With r2SCAN, with independent particles, we obtain for Sc2ZnN (space group P63/mmc) an extinction coefficient k of the film at 365 nm of 1.44 and a real part of the film's complex refractive index at 365 nm of 2.32. With Monte Carlo on r2SCAN's valleys, we obtain for YSbSe3 (space group P21/m, No. 11) (bands: r2scan, direction: fastest, kelvin: 300, field: 100, length: 50) an average electron velocity over the first 50 nm at 100 kV/cm of 0.70 10⁷ cm/s and an electron drift mobility in the field direction from Monte Carlo simulation of 84 cm²/(V s). Calculations on CaSr4O5 (space group C2/m, No. 12) with r2SCAN0 yield a net magnetization of 0.00 μB per atom. Calculations on Sn3AgCs (space group I4mm, No. 107) with r2SCAN+rVV10 yield a formation energy per atom of -0.17 eV/atom. Calculations on LaIrIn2 (space group Cmcm) with DFT (r2SCAN) yield a net magnetization of 0.00 μB per atom. Calculations on Hf2Zr3N4 (space group C2/m) with DFT (r2SCAN) yield a r2SCAN square-wire resistivity ρ (w = 8 nm, T = 300 K) of 50.8 μΩ-cm. With Meep, on r2SCAN, we obtain for Pd4Sc3 (space group R-3, No. 148) (gap: HSE06, wavelength: 275, period: 100, width: 30, height: 150) a WGP extinction ratio at 275 nm of 35.0 dB and an optical transmission through the wire-grid polarizer (WGP) at 275 nm of 51 %. With DFT (r2SCAN), we obtain for Ga3CuTi5 (space group P63/mcm, No. 193) a formation energy per atom of -0.41 eV/atom.